| crystal | method | initial-state Os-C bond length for the ligand that is lost [Å] | sum of Wiberg-Mayer bond orders to the leaving ligand | q_Bader(leaving ligand) in the reactant [e] | unrelaxed electronic dissociation energy [kJ/mol] |
|---|---|---|---|---|---|
| the gas-phase reaction OsCp2 → OsCp + Cp | PBE0-D3(BJ) | 2.174 | 1.90 | -0.36 | 714 |